First-principles data

Calculations on the Sc-Nb-Rh-In compound Sc₃Nb₃Rh₄In₆ (Amm2, orthorhombic) with MACE-MPA-0 (machine-learned potential) yield a formation energy per atom of -0.45 eV/atom.